Calculated properties

Q: What does r2SCAN+rVV10 give for the (111) face of Cd<sub>2</sub>SbAs (space group P2<sub>1</sub>2<sub>1</sub>2<sub>1</sub>)?
A: The surface energy per unit area is 0.6 J/m^2.

Task: estimate the r2SCAN+U result for the (001) face of VFeO<sub>4</sub> (space group C2/m).
Answer: surface energy per unit area 0.4 J/m^2

Q: What does DFT-r2SCAN give for the (100) face of PaInO<sub>3</sub> (space group Pm-3m)?
A: The surface energy per unit area is 0.6 J/m^2.

Q: What does r2SCAN+rVV10 give for the (210) face of ZnCd<sub>2</sub>HgMg<sub>4</sub>Sb<sub>16</sub> (space group P1)?
A: The surface energy per unit area is 0.6 J/m^2.

Q: What does r2SCAN+rVV10 give for the (20-25) face of NF<sub>3</sub> (space group R3m)?
A: The surface energy per unit area is 0.1 J/m^2.

Q: What does DFT-r2SCAN give for the (001) face of Cu<sub>2</sub>Co<sub>2</sub>Hf<sub>3</sub>Sb<sub>4</sub> (space group P-4m2) (spin-restricted) (remark: may be polar)?
A: The surface energy per unit area is 1.0 J/m^2.

Q: What does DFT-r2SCAN give for the (010) face of TaBeLiO<sub>4</sub> (space group Pnma)?
A: The surface energy per unit area is 1.2 J/m^2.

Q: What does DFT-r2SCAN give for the (310) face of GaLi<sub>2</sub> (space group Cmcm)?
A: The surface energy per unit area is 0.7 J/m^2.

Task: estimate the DFT-r2SCAN result for the (311) face of V<sub>2</sub>S<sub>5</sub> (space group Fdd2) (remark: perhaps lowered by a distortion).
Answer: surface energy per unit area 0.1 J/m^2

Q: What does DFT-r2SCAN give for the (010) face of Sn<sub>2</sub>Bi<sub>2</sub>O<sub>7</sub> (space group P2<sub>1</sub>2<sub>1</sub>2<sub>1</sub>)?
A: The surface energy per unit area is 1.1 J/m^2.

Q: What does r2SCAN+rVV10 give for the (01-14) face of RbCs<sub>2</sub>O (space group P-3m1) (remark: perhaps lowered by a distortion)?
A: The surface energy per unit area is 0.1 J/m^2.

Q: What does r2SCAN+U give for the (10-11) face of Mn<sub>2</sub>AgLaSr<sub>3</sub>O<sub>9</sub> (space group P3) (remark: may be polar)?
A: The surface energy per unit area is 1.2 J/m^2.

Q: What does DFT-r2SCAN give for the (010) face of TiNi<sub>5</sub>Li<sub>2</sub>O<sub>8</sub> (space group Immm)?
A: The surface energy per unit area is 1.8 J/m^2.

Task: estimate the DFT-r2SCAN result for the (100) surface of LiYH4 (space group I41/a).
Answer: surface energy per unit area 0.7 J/m^2

Task: estimate the DFT-r2SCAN result for the (331) surface of CoAl2 (space group Fm-3m) (no spin).
Answer: surface energy per unit area 1.7 J/m^2

Task: estimate the r2SCAN+rVV10 result for the (201) face of SnAg<sub>3</sub>Ge<sub>3</sub>SiP<sub>6</sub> (space group Fmm2) (remark: may be polar).
Answer: surface energy per unit area 1.1 J/m^2

Task: estimate the DFT-r2SCAN result for the (110) face of α-PbO2-type GeO<sub>2</sub>.
Answer: surface energy per unit area 1.4 J/m^2

Task: estimate the DFT-r2SCAN result for the (101) face of Ni<sub>4</sub>TiHf<sub>3</sub>Ge<sub>4</sub> (space group Pm) (spin-restricted).
Answer: surface energy per unit area 2.1 J/m^2

Q: What does DFT-r2SCAN give for the (211) face of AgLiGe<sub>2</sub>Cl<sub>6</sub> (space group Pa-3)?
A: The surface energy per unit area is 0.2 J/m^2.

Task: estimate the DFT-r2SCAN result for the (103) face of chalcopyrite CdSiAs<sub>2</sub>.
Answer: surface energy per unit area 0.8 J/m^2

Task: estimate the DFT-r2SCAN result for the (100) face of Ti<sub>12</sub>La<sub>2</sub>Ba<sub>9</sub>O<sub>36</sub> (space group Cm).
Answer: surface energy per unit area 1.0 J/m^2

Q: What does r2SCAN+rVV10 give for the (11-20) surface of Ca2PtInGaAs3 (space group P-6m2)?
A: The surface energy per unit area is 1.0 J/m^2.

Task: estimate the r2SCAN+rVV10 result for the (01-13) face of Cd<sub>2</sub>HgPoTe<sub>2</sub> (space group P3m1).
Answer: surface energy per unit area 0.3 J/m^2

Task: estimate the DFT-r2SCAN result for the (211) face of AlCu<sub>6</sub>Si (space group Pmm2).
Answer: surface energy per unit area 1.5 J/m^2